Simulation summary

At the MACE-MPA-0 (machine-learned potential) level, In2H2O2SeS (Pm) shows a ΔHf of -1.05 eV per atom.
According to SevenNet-0 (machine-learned potential), IrCe6O12 (R-3) has a VRH shear modulus G of 52.57 GPa, an E_Hill of 140.0 GPa, an elastic tensor component C11 of 207.3 GPa, an elastic tensor component C12 of 114.3 GPa, an elastic tensor component C13 of 100.0 GPa and an elastic tensor component C33 of 203.7 GPa.
According to DD-RSH-CAM, ordered Hg0.25Zn0.75S (R3m) has a theoretical direct band gap of 2.291 eV.
According to HSE06+D3(BJ), AgTa2Br12 (P-1) has a theoretical Eg of 0.00 eV.
At the r2SCAN level, Al3In3NP5 (P3m1) (+0.5% [1-100] uniaxial strain) shows a volume of 21.4 Å³/atom.
At the PBEsol level, fluorite-type SrF2 (under +3% shear between [001] and [110]) shows a minimum optical phonon frequency ω_min at the Γ point (imaginary modes negative) of 204.9 cm^-1, an orientation-averaged phonon thermal conductivity at 300 K of 7.683 W/(m K) and a direction-averaged lattice contribution to the thermal conductivity at 300 K with every element isotopically pure of 7.694 W/(m K). Experimentally, unstrained SrF2 (cubic, Fm-3m) has a thermal conductivity of 8.3 W/(m K) (single crystal, 300 K).
At the LDA level, Sb3AlSe2S2Te2 (Cm) shows a hole effective mass (harmonic mean over directions) of 0.436 m_e.
At the RPA@r2SCAN level, SnCaSr (F-43m) shows a ΔHf of -0.68 eV per atom.